HISS predicts that Os on Al's site in wurtzite AlN (space group P63mc) (net spin 1 μB at charge +2 and 0 μB at charge +1) (remark: this method missed its lab check) has a transition level above valence band (+2/+1) of 1.68 eV and a transition level below conduction band (+2/+1) of 4.94 eV.

r2SCAN+rVV10 gives the band of the skeletal bend at N bonded to two C and two Mo (the higher in wavenumber of 2 such; one mode per cell) at the reacting site after the step NMe2* → MeN=CH2* + H* (earlier: NMe2 is adsorbed alone) on bare Mo(110) (1.1 nm² cell) (remark: the product may have lower forms) a share of the named motion in the band of 30 %.

TASK on r2SCAN geometries predicts that anatase TiO2 (I41/amd) with Cl at 3.12% of the O positions and a dopant density of 1.8 × 10²¹ /cm³ (periodic array of neutral dopants, at the undoped r2SCAN lattice, site symmetry m, no spin-orbit coupling) (remark: the same calculation in HSE06 missed its lab check) has an optical effective mass along c (undoped host with as many electrons in rigid bands) of 13.3 m_e and an optical effective mass perpendicular to c (undoped host with as many electrons in rigid bands) of 0.774 m_e.

DFT-PBEsol predicts that zb-Al0.75Sc0.25N with 4.17% P on the anion sublattice (stress-free, one quasi-random Al36Sc12P2N46 cell) (remark: the same calculation in HSE06 missed its lab check) has a calculated band gap (counting any defect levels) of 2.18 eV.

PBEsol on r2SCAN geometries gives the model's 4 Hf atoms bonded to five O in the amorphous HfO2 in a stack of amorphous HfO2 layer between (111)-oriented TiN electrodes with an additional 5.2 oxygen atoms per square nanometre (remark: atoms' shifts narrowly missed their lab check; one small model of the interface; the stack has a lower, rebuilt form; the shift's zero is unsure by a few tenths of an eV; the frozen core made Hf's shifts 21% too large in test molecules) a mean initial-state Hf 4f binding-energy shift (relative to the mean line 3 to 5.5 Å from the metal in the amorphous HfO2) of -0.45 eV, a lowest initial-state Hf 4f binding-energy shift (relative to the mean line 3 to 5.5 Å from the metal in the amorphous HfO2) of -0.93 eV and a highest initial-state Hf 4f binding-energy shift (relative to the mean line 3 to 5.5 Å from the metal in the amorphous HfO2) of 0.08 eV.

DFT (r2SCAN) predicts that a boron–vacancy defect pair (B_Be–V_O) in wurtzite BeO (charge +1, C3v symmetry, atom: the defect's B, with 3 O as neighbours) has an on-site force constant (stiffest axis, with all other atoms held) of 21.1 eV/Å², an on-site force constant (middle axis, with all other atoms held) of 21.0 eV/Å² and an on-site force constant (softest axis, with all other atoms held) of 17.0 eV/Å².

HSE06 (partly with r2SCAN force constants) + T-matrix and Boltzmann transport gives Rh on Si's site in diamond cubic Si (space group Fd-3m) (neutral, 1 unpaired electron, 1e20 defects/cm³) (remark: the same calculation in r2SCAN missed its lab check; leaves out scattering by the defect's spin or reorientation; rough, as its electronic state depends on the k-points) a lattice thermal conductivity at 300 K (free paths limited by boundaries to 20 nm) of 12.5 W/(m K), a lattice thermal conductivity at 300 K (free paths limited by boundaries to 100 nm) of 22.2 W/(m K) and a lattice thermal conductivity at 300 K (free paths limited by boundaries to 1000 nm) of 29.1 W/(m K).

DFT (r2SCAN) predicts that an In atom (bonded to 6 O; 3.90 Å from the defect) at interstitial H (charge -1; as H on metal; nearest metals In at 1.8 Å, In at 2.2 Å, Zn at 2.8 Å, In at 3.2 Å and Ga at 3.4 Å) in amorphous phase of In-Ga-Zn-O with 3:2:1 cation stoichiometry (remark: not checked against measurements; a learned potential made the glass; usually not the lowest form at this charge; without the cell's charged background, about 0.2 eV higher per unit of positive charge; with the core hole its sign may differ) has an initial-state In 1s binding-energy shift (relative to its element's mean in the defect-free film) of -0.31 eV and an initial-state In 1s binding-energy shift (relative to the same atom without the defect) of 0.00 eV.

RPBE predicts that a regular Hf-O bond near the interface of HfO2 on GaAs(110) (1.8 Å into the amorphous HfO2 from interface 1, the upper (110) face of GaAs against HfO2, total charge 0, reaction: Hf-O + H2 → Hf-H + H-O) (remark: one path at one site in one model; the reactants have a lower arrangement; not checked against measurements) has a forward barrier of 1.01 eV.

DFT (r2SCAN) predicts that a silicon–silicon defect pair (Si_Al–Si_Al) in theta-Al2O3 (in its lowest form at each charge) (remark: the pair may not be bound; not checked against measurements) has a lowest principal value of the elastic dipole (positive if it expands the crystal) (charge +2, Fermi level at the valence band top) of -8.4 eV, a middle principal value of the elastic dipole (positive if it expands the crystal) (charge +2, Fermi level at the valence band top) of -3.7 eV and a highest principal value of the elastic dipole (positive if it expands the crystal) (charge +2, Fermi level at the valence band top) of -1.1 eV.

scalar-relativistic r2SCAN gives the tantalum–mercury neutral-atom pair in isolation (lowest electronic state found) a highest occupied orbital energy (0.45 Å apart) of -3.34 eV, a highest occupied orbital energy (0.5 Å apart) of -3.91 eV, a highest occupied orbital energy (0.6 Å apart) of -4.18 eV, a highest occupied orbital energy (0.7 Å apart) of -4.35 eV, a highest occupied orbital energy (0.8 Å apart) of -4.48 eV and a highest occupied orbital energy (0.9 Å apart) of -4.48 eV.

rev-vdW-DF2 gives an ordered monolayer of the thiol C11H25NS (R-SH → RS* + H*, R = 11-aminoundecyl, H* on a surface anion) on clean rutile TiO2 (110) surface (3.49 molecules per nm², 2 per cell) (remark: sensitive to the slab's thickness; protons moved, so the layer isn't quite the equation's product) a number of gauche bonds in the tails of 0 per cell, a mean number of bonds to the surface of 1 per molecule and a mean bond length from the molecule's S to the surface's Ti of 2.58 Å.

DFT-PBEsol predicts that the band of the symmetric C-H stretch of CH3 bonded to N (6 modes per cell) at the reacting site after the step O-H* + Hf(NMe2)4 → O-Hf(NMe2)3* + HNMe2 on Si0.5Ge0.5(100) bearing OH at the Si end and H at the Ge end of each dimer, zigzagging along the dimer row (1.2 nm² cell) (remark: one random arrangement of the alloy; the product may have lower forms) has a harmonic wavenumber (intensity-weighted mean) of 2840 cm-1.

transition-state theory with Eckart tunneling on r2SCAN-D4//ωB97X-D3(BJ) predicts that the gas-phase ligand exchange Ti(N(CH3)2)3Cp + SiH2Cl2 → Ti(N(CH3)2)2CpCl + SiH2ClN(CH3)2 (remark: not checked against measurements) has a log10 of the rate constant in cm³ molecule⁻¹ s⁻¹ (100 °C, high-pressure limit) of -22.3, a log10 of the rate constant in cm³ molecule⁻¹ s⁻¹ (200 °C, high-pressure limit) of -21.3, a log10 of the rate constant in cm³ molecule⁻¹ s⁻¹ (300 °C, high-pressure limit) of -20.6 and a log10 of the rate constant in cm³ molecule⁻¹ s⁻¹ (400 °C, high-pressure limit) of -20.1.

PBEsol with a finer k-mesh on r2SCAN+rVV10 geometries gives a short-circuited RhAl(110)/HfO2(001)/RhAl(110) capacitor with a ferroelectric Pca2_1 film (8 cation planes thick, CsCl-type RhAl strained to fit the film, abrupt single-domain model, polarization counted from cubic fluorite) (remark: the same calculation in r2SCAN+rVV10 missed its lab check; includes any change in the interface's bonding) a change in the electron barrier on polarization switching (pointing away from the electrode minus toward it) of -0.56 eV.

DFT (r2SCAN) predicts that a lithium–nitrogen defect pair (Li_Ga–N_O) in monoclinic Ga2O3 (charge +2, at a 3-fold site of O and a 4-fold site of Ga, C1 symmetry, atom: the defect's N, with 2 O, 1 Ga and 1 Li as neighbours) has an on-site force constant (stiffest axis, with all other atoms held) of 41.8 eV/Å², an on-site force constant (middle axis, with all other atoms held) of 33.5 eV/Å² and an on-site force constant (softest axis, with all other atoms held) of 7.22 eV/Å².